DFT results

DFT-PBEsol gives ordered Pt$_{3}$Ge$_{1.5}$Si$_{0.5}$(010) surface (Amm2) (5.2 Å film) a work function of 5.13 eV. DFT-r2SCAN gives Co$_{2}$NiAl (R3m) (remark: doubtful) a volume of 11.5 Å³ per atom. MACE-MPA-0 (machine-learned potential) gives iodine incorporated on the tellurium sublattice in CdI2-type HfTe$_{2}$ (1 in 18) (remark: doubtful: it includes the strain energy of another functional's geometry) a substitution energy of -0.29 eV. DFT-HSE06 gives a sheet of Ga2SeS a calculated widest gap near the Fermi level of 3.120 eV and a calculated gap between filled and empty levels of 3.120 eV.